Formula & Symmetry & Method & Cell volume per atom [Å3/atom] \\
\hline
BiSbSe$_{2}$Te & R3m, rhombohedral & DFT-LDA & 28.5 \\